Calculated properties

| Formula | Symmetry | Case | Method | Remark | Result |
|---|---|---|---|---|---|
| O-site vacancy in amorphous quaternary In–Ga–Zn–O, In:Ga:Zn = 1:1:2 | - | - | DD-PBE0 | a learned potential made the glass; may be too deep; leaves out levels buried in the valence band; some of its traps are shallow in r2SCAN, and may ionise in a larger cell | site-to-site spread (SD) of the occupied defect Kohn-Sham eigenvalue, charge state 0 0.36 eV |
| a-InGaZnO4 obtained at a quenching rate of 270 K ps⁻¹ | - | Ga atom (bonded to 4 O; 2.67 Å from the defect) at an O vacancy (charge +2; the missing O was bonded to 2 Ga and 1 Zn; nearest metals Ga at 2.1 Å, Ga at 2.7 Å, Zn at 2.7 Å, Ga at 3.4 Å and Zn at 3.9 Å) | r2SCAN meta-GGA | such values missed their lab check; a learned potential made the glass | quadrupole interaction constant C_Q of the ⁷¹Ga nucleus -23.1 MHz; asymmetry ηQ of the quadrupole coupling tensor 0.88 |
| Os2Al3 | I4/mmm | Al vacancy, site of multiplicity 4 and symmetry 4mm | r²SCAN + dilute-defect thermodynamics | this method missed its lab check on diffusion in compounds; uses lower magnetic states in which it wasn't relaxed | apparent defect formation energy at 300 °C, stoichiometric composition 2.53 eV; Arrhenius formation energy at 300 °C in Al-rich material (0.2 at.% excess Al) 3.07 eV; Arrhenius formation energy at 300 °C in Os-rich material (0.2 at.% excess Os) 2.00 eV |
| perovskite modification of SrTiO3 | - | (110) film at 0% biaxial strain, space group R3c | DFT (PBEsol) | not checked against measurements; its symmetry isn't settled | lowest non-acoustic phonon frequency at the gamma point (20-atom cell, LO-TO splitting omitted) 23 cm^-1; maximum zone-center optical frequency ω_max for the 20-atom cell excluding LO-TO splitting 822 cm^-1 |
| moly disilicide (MoSi2) | - | step running along the [1-10] direction on the (110) facet, C11b structure, unreconstructed, one layer high, from the vicinal (2 2 -1) surface with terraces 15.6 Å wide, lowest-energy edge termination in PBEsol at midway chemical potentials, whose least coordinated atom is Si with 5 neighbours, with 1 more Si atom per period than the crystal and its terraces would have, mean over the Mo atoms with 8 neighbours within 3.13 Å | DFT (PBEsol) | - | atomic shift from the bulk-truncated position perpendicular to the vicinal plane (positive toward the vacuum) -0.10 angstrom; average bond length change relative to bulk -1.2 %; centre of gravity of the occupied d states referenced to the Fermi energy -2.40 eV |
| gaseous VH2⁻ | - | quintet, anion of: vanadium dihydride | r²SCAN-D4//ωB97X-D3(BJ) | - | quintet-to-triplet electronic energy change 0.54 eV |
| reaction in which Br2 in water oxidizes the germanium–sulfur bond of the GeS2 model cluster GeH2(OH)-SGeH3 | - | 3 further explicit waters, etchant at 1 mol/L, multistep oxidation | LC-ωPBE-D3(BJ)/SMD//B3LYP-D4 | this method missed its lab check; in ωB97M-V/SMD it lies below a neighboring minimum, so is no barrier from that side | Gibbs energy ΔG of transition state 3 (hydrogen transfer step) with respect to infinitely separated reactants at 25 °C -24.2 kJ mol⁻¹ |
| amorphous Ga2O3 | - | mean spectrum of 8 random O atoms, defect-free, quenched sample 4, 1 eV broadening, energy scale calibrated to ZnO's measured peak | LAK with a full core hole on r²SCAN geometries | such values missed their lab check; a learned potential made the glass | E_onset (O K-edge, σ = 0.25 Mb) 532.67 eV; centroid energy of the O K-edge absorption spectrum between 528 and 548 eV 538.90 eV; O K-edge NEXAFS peak position (1st of 2) 534.4 eV; O K-edge NEXAFS peak energy (2nd peak out of 2) 539.3 eV |
| neutral Si–N hydrolysis of Si(NH2)2F-NHSiH3 (Si3N4 cluster model) in water | - | no further explicit waters, etchant at 1 mol/L, associative path | ωB97M-V/SMD//B3LYP-D4 | this method missed its lab check; the change with temperature is unreliable; probably overstates the barrier, as another protonated group would leave first; ωB97M-V's Si-N barriers are far below those from measured etch rates | activation free energy at 80 °C (largest rise from the reactants or any earlier minimum) 117.0 kJ mol⁻¹; per-bond log10 TST rate (rate in s⁻¹) in water alone at T = 80 °C -4.4; activation free energy at 160 °C (largest rise from the reactants or any earlier minimum) 117.8 kJ mol⁻¹; per-bond log10 TST rate (rate in s⁻¹) in water alone at T = 160 °C -1.3 |
| the reaction CH2* → CH* + H* on Al-terminated RuAl(100) | - | - | r²SCAN+rVV10//rev-vdW-DF2 | not checked against measurements | ΔrE for separately adsorbed species 0.58 eV |
| P42/nmc-phase ZrO2 whose cation sites are 6.25% Gd and whose O sites are 1.56% vacant, the vacancies compensating the dopant | - | stress-free, one quasi-random Zr30Gd2O63 cell | r2SCAN meta-GGA | not checked against measurements | min(apc, bpc, cpc) 5.113 angstrom; median of the three pseudocubic lattice parameters 5.121 angstrom; longest pseudocubic axis 5.213 angstrom |
| CH2CHCH2 on CoAl(110) with mixed Al/Co termination | - | 0.91 nm² cell | rev-vdW-DF2 | not checked against measurements; lies above a mixture of thinner and denser layers in rev-vdW-DF2 | adlayer formation energy per adsorbate at 5.5/nm², with gaseous CH4 and H2 as reference states 2.70 eV |
| Si0.5Ge0.5(100)-(2×1) slab with one H adsorbed on each atom of the surface dimers | - | reaction Ge-H* + SiHCl3 → Ge-Cl* + SiH2Cl2, 1.22 nm² cell, gas at 10 Pa | transition-state theory on optB88-vdW//r²SCAN+rVV10 | r2SCAN+rVV10 missed its lab check on sticking probabilities; one random arrangement of the alloy | log10 of the net rate per site in s⁻¹ at 150 °C, ignoring competing reactions -9.8; log10 of the net rate per site in s⁻¹ at 250 °C, ignoring competing reactions -7.9; log10 of the net rate per site in s⁻¹ at 350 °C, ignoring competing reactions -6.5; log10 of the net rate per site in s⁻¹ at 450 °C, ignoring competing reactions -5.5 |
| Ca in place of Ga at the 180° domain wall on (10-10) in wurtzite GaN | - | the zigzag inversion boundary IDB*, charge -1, one defect per 99 Å² of wall, wall moving held flat | HSE06 on r²SCAN+rVV10 geometries | not checked against measurements | barrier to domain-wall motion in the defect-free reference, same wall area 3.425 eV |
| reaction Ru(EtCp)(dmpd)* → Ru(cyclo[C(CH2CH3)CCHCHCH])(dmpd)* + H* on Ru(10-15) | - | dmpd: 2,4-dimethylpentadienyl | RPBE//rev-vdW-DF2 | the barrier may be far too high, as the path may not begin at the reactant's lowest pose | activation energy (Ea) relative to the adsorbed reactant state 1.06 eV; apparent activation barrier, referenced to the gas-phase reactant -0.48 eV |
| the reaction Al(CH3)3* → Al(CH3)2* + CH3* on Al/Ni-terminated NiAl(110) precovered with 8.5 CO per nm² | - | 0.94 nm² cell | harmonic transition-state theory on optB88-vdW//rev-vdW-DF2 | the same calculation in rev-vdW-DF2 missed its lab check on clean surfaces' barriers; the barrier may be far too high, as the top wasn't joined to the reactant; any barrier to entering the layer is left out; no saddle, as the path falls straight to the products | log10 γ (reaction probability per gas-phase collision with the surface, no blocking by the layer, 300 °C) -4.5 |